Calculated properties

Q: What does r2SCAN+U+rVV10 give for CoWO4(CO2) (space group Pc, monoclinic)?
A: The density is 3.85 g/cm³ and the energy above competing phases is 199 meV/atom.

Q: What does r2SCAN+rVV10 give for InAlSnO5 (space group Cc, monoclinic)?
A: The density is 6.52 g/cm³, the energy above competing phases is 94 meV/atom and the cohesive energy is 5.30 eV/atom.

Q: What does r2SCAN+rVV10 give for Ru3AlSb4 (space group Pmn2_1, orthorhombic)?
A: The density is 8.78 g/cm³, the energy above competing phases is 74 meV/atom, the cohesive energy is 4.70 eV/atom and the states at Fermi level is 0.16 per eV per atom.

Task: estimate the r2SCAN+rVV10 result for Nb2SiO7 (space group P2_1, monoclinic).
Answer: density 4.09 g/cm³, energy above competing phases 30 meV/atom and cohesive energy 6.77 eV/atom

Task: estimate the r2SCAN+rVV10 result for P2S5 (phosphorus pentasulfide) (space group P31m, trigonal).
Answer: density 2.01 g/cm³, energy above competing phases 62 meV/atom and cohesive energy 3.36 eV/atom
When P2S5 (P-1) is measured, the density is 2.03 g/cm³ (given as relative density).

Q: What does DFT (r2SCAN) give for RuAl2Si (space group P2_1/c, monoclinic)?
A: The density is 5.31 g/cm³, the energy above competing phases is 205 meV/atom, the cohesive energy is 4.91 eV/atom and the states at Fermi level is 0.24 per eV per atom.

Q: What does r2SCAN+rVV10 give for LuAg3Br6 (space group C2/c, monoclinic)?
A: The density is 5.75 g/cm³, the energy above competing phases is 31 meV/atom and the cohesive energy is 3.35 eV/atom.

Task: estimate the DFT (r2SCAN) result for Gd4PdO7 (space group C2/m).
Answer: density 8.53 g/cm³, energy above competing phases 49 meV/atom and cohesive energy 6.50 eV/atom

Q: What does DFT (r2SCAN) give for In2WO3 (space group R-3)?
A: The density is 7.90 g/cm³, the energy above competing phases is 92 meV/atom, the cohesive energy is 5.03 eV/atom and the states at Fermi level is 0.14 per eV per atom.

Task: estimate the r2SCAN+U result for Fe7(BF4)2F19 (space group R-3).
Answer: density 3.39 g/cm³ and energy above competing phases 148 meV/atom

Task: estimate the DFT (r2SCAN) result for MoMnSb2 (space group P21/m).
Answer: density 8.05 g/cm³, energy above competing phases 88 meV/atom, cohesive energy 3.52 eV/atom and states at Fermi level 0.23 per eV per atom

Task: estimate the DFT (r2SCAN) result for Sc2Fe3Sn (space group P-3m1, trigonal).
Answer: density 6.25 g/cm³, energy above competing phases 329 meV/atom, cohesive energy 4.25 eV/atom and states at Fermi level 0.82 per eV per atom

Q: What does r2SCAN+U give for Cu3FeO6 (space group Ibca)?
A: The density is 5.67 g/cm³, the energy above competing phases is 154 meV/atom and the states at Fermi level is 0.17 per eV per atom.

Task: estimate the r2SCAN+rVV10 result for BiMg2Se3F (space group Pc, monoclinic).
Answer: density 5.52 g/cm³, energy above competing phases 61 meV/atom and cohesive energy 3.72 eV/atom

Q: What does r2SCAN+U give for GaAlGeO5 (space group P-1) (no spin)?
A: The density is 5.11 g/cm³.

Task: estimate the DFT (PBEsol) result for Mn6GaGe (space group I-4m2, tetragonal).
Answer: density 8.24 g/cm³, energy above competing phases 92 meV/atom and states at Fermi level 0.76 per eV per atom

Q: What does r2SCAN+rVV10 give for La2WO5(O2) (space group P-1)?
A: The density is 7.19 g/cm³, the energy above competing phases is 57 meV/atom and the cohesive energy is 6.62 eV/atom.

Task: estimate the DFT (PBEsol) result for NiPd3Cu2 (space group P-3m1, trigonal).
Answer: density 10.85 g/cm³, energy above competing phases 43 meV/atom and states at Fermi level 1.02 per eV per atom

Task: estimate the r2SCAN+U+rVV10 result for CrNbO5 (space group Pbcm).
Answer: density 4.71 g/cm³ and energy above competing phases 6 meV/atom

Q: What does r2SCAN+U+rVV10 give for FeGeF7 (space group P2/m, monoclinic)?
A: The density is 4.16 g/cm³ and the energy above competing phases is 3 meV/atom.

Q: What does r2SCAN+U give for Sr3MnAsF5 (space group R-3m, rhombohedral)?
A: The density is 4.47 g/cm³ and the energy above competing phases is 31 meV/atom.

Task: estimate the r2SCAN+rVV10 result for Sc2Si5Sb3 (space group Cmcm, orthorhombic) (treated as non-magnetic).
Answer: density 3.94 g/cm³, cohesive energy 4.40 eV/atom and states at Fermi level 0.117 per eV per atom

Q: What does DFT (r2SCAN) give for antifluorite diiridium phosphide?
A: The density is 16.16 g/cm³, the energy above competing phases is -61 meV/atom, the cohesive energy is 6.35 eV/atom and the states at Fermi level is 0.25 per eV per atom.
Experimentally, Ir2P (Fm-3m) has a density of 16.163 g/cm³ (x-ray).

Task: estimate the r2SCAN+U result for Na2Li2NiCo2W2O11 (space group C2, monoclinic).
Answer: density 4.81 g/cm³ and energy above competing phases 103 meV/atom